HSE06 on r2SCAN geometries predicts that an O atom (bonded to 3 In and 1 Ga; 3.61 Å from the defect) at an O vacancy holding one H (charge +1; as H on metal; the missing O was bonded to 1 In and 3 Zn; nearest metals Zn at 1.9 Å, Zn at 2.0 Å, In at 2.0 Å, Zn at 2.8 Å and Zn at 3.3 Å) in amorphous InGaZnO₄ (a-InGaZnO₄) (remark: such values missed their lab check; a learned potential made the glass; includes a lasting rearrangement of the glass) has a ¹⁷O C_Q of -1.68 MHz.